First-principles data

Crystal; Space group; Case; Functional; Remark; Result
ZnSe (space group F-43m) doped with 3.4×10²⁰ cm⁻³ In occupying 1.56% of the Zn sublattice; -; periodic array of neutral dopants, at the undoped r2SCAN lattice, no spin-orbit coupling; LAK on r²SCAN geometries; "not checked against measurements; its carriers are neither clearly free nor bound"; "mean energy of the majority-spin In s level in the conduction band (above the valence band edge) 2.72 eV; bottom of the majority-spin In s level in the conduction band (above the valence band edge) 2.60 eV; top of the majority-spin In s level in the conduction band (above the valence band edge) 2.79 eV; filling of the majority-spin In s level in the conduction band 68 %; share on In of the majority-spin In s level in the conduction band 35 %"
SiH2I2 adsorbed on Si-terminated Mo3Si(110) precovered with 7.4 Br per nm²; -; 1.35 nm² cell; r²SCAN+rVV10//rev-vdW-DF2; "the same calculation in rev-vdW-DF2 missed its lab check on clean surfaces; an adsorbed state may be short-lived; it may split as it lands; it binds differently on the clean surface"; change in adsorption energy from the clean surface (positive if weaker) 1.52 eV
amorphous oxide of Ga and Zn in the atomic ratio 5:1; -; "Ga atom (bonded to 4 O; 2.79 Å from the defect) at an O vacancy (charge +2; the missing O was bonded to 3 Ga; nearest metals Ga at 1.9 Å, Ga at 2.6 Å, Ga at 2.8 Å, Ga at 3.0 Å and Ga at 3.0 Å)"; r2SCAN; "not checked against measurements; a learned potential made the glass; includes a lasting rearrangement of the glass; without the cell's charged background, about 0.2 eV higher per unit of positive charge; with the core hole its sign may differ"; "initial-state Ga 1s binding-energy shift (relative to its element's mean in the defect-free film) 0.06 eV; initial-state Ga 1s binding-energy shift (relative to the same atom without the defect) 0.10 eV"
gas-phase dissociative electron attachment e⁻ + BCl2(iPr-amd) → BCl(iPr-amd) + Cl⁻; -; iPr-amd: N,N'-diisopropylacetamidinato; r²SCAN-D4//ωB97X-D3(BJ); not checked against measurements; thermochemical threshold energy at 0 K 0.79 eV
the reaction Zr(CH3C(CH2)CH3)I3* → ZrI3* + CH3C(CH2)CH3* on Al-terminated D023-ZrAl3(110); -; -; harmonic transition-state theory on optB88-vdW//rev-vdW-DF2; "the same calculation in rev-vdW-DF2 missed its lab check on barriers; only an estimate, as no saddle converged"; "log10 of the forward rate constant in s⁻¹ (200 °C) 4.4; log10 of the forward rate constant in s⁻¹ (300 °C) 6.2; log10 of the forward rate constant in s⁻¹ (400 °C) 7.5; log10 of the backward rate constant in s⁻¹ (300 °C, per site at unit coverages) 7.4"
hydroxylated m-HfO2(-111) slab, 2.3 OH nm⁻² terminal and 2.3 OH nm⁻² bridging; -; recoil ejection of OH from the surface, kick along the outward normal to the group OH as a whole, which has 2 O-Hf bonds to the surface and whose O lies 1.22 Å below the highest atom, 1.31 nm² cell at 0 K, one trajectory after a recoil of 8.009 eV; r²SCAN molecular dynamics; -; rise of the OH (at 64.92 fs) 3.54 Å
Ru_5/m-WO3(001) (clean surface); -; lowest heaped or upright form; r²SCAN+rVV10; -; "shortest Ru-Ru distance within the cluster 2.28 Å; shortest distance to a surface O atom 2.00 Å; net Bader charge on the cluster 1.81 e; net Hirshfeld spin moment on the cluster 3.5 μB; adhesion energy against the free cluster frozen in this shape (positive if bound) 8.43 eV"
(101)-oriented alpha-cristobalite SiO2 with 4.9 Q3 Si-OH surface sites per nm²; -; "band of the bend of CH bonded to two C and Ru (mixed with the C-C stretch of CH bonded to two C and Ru; wag of CH2 bonded to two C; the highest in wavenumber of 8 such; 2 modes per cell) at the reacting site after the step Ru(chd)(CO)3 → Ru(chd)(CO)2* + CO (chd = 1,3-cyclohexadiene), 1.6 nm² cell"; r²SCAN+rVV10; "such values missed their lab check in r2SCAN+rVV10; the product may have lower forms"; "harmonic wavenumber (intensity-weighted mean) 1419 cm-1; harmonic wavenumber with D in place of H 1292 cm-1"
pristine Mo(110); -; "band of the bend of CH bonded to two C and Mo (the 6th highest in wavenumber of 6 such; 2 modes per cell) at the reacting site after the step aniline → NHPh* + H* (aniline dissociates at a bond to H), 1.1 nm² cell"; r²SCAN+rVV10; the product may have lower forms; share of the named motion in the band 77 %
Ti(CH3NCH2)(N(CH3)2)Cl2 adsorbed on Si/Ti-terminated Ti5Si3(0001); -; -; optB88-vdW//rev-vdW-DF2; "the same calculation in rev-vdW-DF2 missed its lab check; the program warned about an electronic state; some starts fell apart, so it may be short-lived"; formation energy (against Ti(s), CH4(g), NH3(g), HCl(g) and H2(g)) -3.50 eV
3C-SiC; F-43m; O on C's site next to interstitial H, 3C polytype, charge +1, C2v symmetry, atom: the defect's O, with 2 Si and 1 H as neighbours; r2SCAN; -; "on-site force constant (stiffest axis, with all other atoms held) 31.2 eV/Å²; on-site force constant (middle axis, with all other atoms held) 14.0 eV/Å²; on-site force constant (softest axis, with all other atoms held) 6.20 eV/Å²"
amorphous oxide of Ga and Zn in the atomic ratio 2:1; -; Zn atom (bonded to 3 O at 1.85 to 1.93 Å), defect-free, quenched sample 8; HSE06 on r²SCAN geometries; "such values missed their lab check; a learned potential made the glass"; quadrupole coupling C_Q of ⁶⁷Zn 48.1 MHz
the reaction AlCpI* → AlI* + (Cp)* on Al/Ir-terminated IrAl(110); -; -; harmonic transition-state theory on RPBE//rev-vdW-DF2; "an adsorbate's ring lies on the surface, and has nearly left its metal; DFT didn't follow the whole path"; "log10 of the forward rate constant in s⁻¹ (200 °C) 5.4; log10 of the forward rate constant in s⁻¹ (300 °C) 7.0; log10 of the forward rate constant in s⁻¹ (400 °C) 8.1"
bare InP(110) surface; -; gain peak (mostly the umbrella of CH3 bonded to N) in the infrared difference spectrum (after less before, reacting groups only, field normal to the surface, 20 cm-1 line width) of the step SiMe3(NMe2) → SiMe3* + NMe2*, 1.5 nm² cell; r²SCAN+rVV10; "not checked against measurements; the product may have lower forms"; infrared intensity gained (per cell, as that of one line of the same height) 6.7 km/mol
metal-ferroelectric-metal stack of (001)-oriented P4mm BaTiO3 and Pt(001) electrodes at zero bias; -; 17 cation planes thick, ending in BaO, fcc Pt strained to fit the film, abrupt single-domain model, with La in place of all the outermost cations at its top interface, polarized away from the top interface; RPBE on r²SCAN+rVV10 geometries; the same calculation in HSE06 missed its lab check; "electron barrier (interface that the polarization points away from) 0.92 eV; electron barrier (interface that the polarization points toward) 1.07 eV; hole barrier (interface that the polarization points away from) 0.99 eV; hole barrier (interface that the polarization points toward) 0.85 eV"
amorphous In-Ga oxide (In:Ga = 2:1); -; "O atom (bonded to 2 In and 1 Ga; 3.96 Å from the defect) at an O vacancy (charge 0; the missing O was bonded to 2 In and 1 Ga; nearest metals In at 1.7 Å, In at 1.9 Å, Ga at 2.0 Å, In at 3.6 Å and In at 3.8 Å)"; HSE06 on r²SCAN geometries; "such values missed their lab check; a learned potential made the glass"; quadrupole coupling C_Q of ¹⁷O 5.29 MHz